DFT results

cubic Au₂S in Pn3̄m, at 6 GPa by AM05 (remark: without LO-TO splitting) -> top optical phonon 446 cm⁻¹
monoclinic Cu₃PS₂Se₂ in C2, [100]–[010] shear strain: +6.75% by PET-OMat-S (machine-learned potential) -> lowest optical phonon at the zone centre (negative if imaginary) 53.47 cm⁻¹
tetragonal PbMgO₂ in P4/nmm by PBE -> mean electron mass 0.32 electron masses
monoclinic CoIr₇Ti₄ in C2/m, at 10 GPa by r2SCAN -> density of states within about 0.4 eV of the Fermi level 1.129 states/eV per atom
BiSbSe₃, two-dimensional structure by PBE -> mean distance to the nearest neighbour 2.883 Å, height between the outermost atoms 6.976 Å, lattice constant a 4.122 Å, mean distance from the Se site to its first shell of neighbours 2.954 Å
monoclinic ordered Mg₀.₅Cd₀.₅Se₀.₂₅Te₀.₇₅ in Cm, -1.6% [001] uniaxial strain by PBEsol -> calculated band gap 1.21 eV
monoclinic HfCdCu₂O₄ in C2/m by PBE -> volume 14.6 Å³ per atom
chalcopyrite GaAgS₂ in I4̄2d, +2% equibiaxial strain in (001) by PET-OMAD-S+D3(BJ) (machine-learned potential) -> energy relative to the unstrained cell 2.737 meV/atom, mean in-plane stress, positive in tension 1.007 GPa
D022 TiAl3 in I4/mmm, at 6 GPa by EAM (force field) (remark: doubtful: it relaxed to a cell whose proportions differ from the given one's by over 8%) -> lowest optical phonon at the zone centre (negative if imaginary) 241.3 cm⁻¹
InAlP2 in P-4m2, -1% biaxial strain in the (001) plane by PBE -> strain normal to the (001) plane 1.023 %
rhombohedral Zn₃CdMg₂O₆ in R3, -1.2% [0001] uniaxial strain by PBEsol -> lowest optical phonon at the zone centre (negative if imaginary) 76.48 cm⁻¹
rhombohedral SnZrPb₂O₆ in R3m by PBE -> calculated smallest direct gap 3.046 eV